Calculated properties

## diffusion of the interstitial O along the coherent interface of C54 TiSi2(001) with O-terminated α-quartz SiO2(0001), 1:1 surface cell match, 0.1° rotation, SiO₂ strained by -2.9% and -3.4%, a < b < c setting
DFT (r2SCAN) results
remark: this method missed its lab check; an idealized interface
defect segregation energy, E_seg, from the TiSi₂ bulk to the boundary (negative for attraction): -2.89 eV

## diffusion of the interstitial H along the (131) twin boundary in C54 TiSi2, with a the shortest axis and c the longest
DFT (r2SCAN) results
remark: not checked against measurements
defect segregation energy, E_seg, from the TiSi₂ bulk to the boundary (negative for attraction): -0.27 eV